Calculated properties

Q: What does r2SCAN give for Mn4GeP(010) surface (space group Pnma, no. 62)?
A: The specific surface energy is 1.54 J m⁻².

Q: What does r2SCAN give for LaCuSb2(102) surface (space group P4/nmm, no. 129)?
A: The specific surface energy is 0.73 J m⁻².

Q: What does r2SCAN give for CaMg2Pt(101) surface (space group Pnma, no. 62)?
A: The specific surface energy is 0.85 J m⁻².

Q: What does r2SCAN+rVV10 give for Mg2InAl3Te4Se4(021) surface (space group P2, no. 3) (remark: may be polar)?
A: The specific surface energy is 0.63 J m⁻².

Q: What does r2SCAN+U give for Ni11Mn3O16(100) surface (space group C2/m, no. 12)?
A: The specific surface energy is 2.07 J m⁻².

Task: estimate the r2SCAN result for Mg2CoGa2(001) surface (space group I4/mmm, no. 139).
Answer: specific surface energy 0.69 J m⁻²

Q: What does r2SCAN give for Ca2BiTaO6(01-15) surface (space group R3, no. 146)?
A: The specific surface energy is 0.97 J m⁻².

Task: estimate the r2SCAN+rVV10 result for the (10-2) surface of GdIn7Se20 (space group P1).
Answer: specific surface energy 0.20 J m⁻²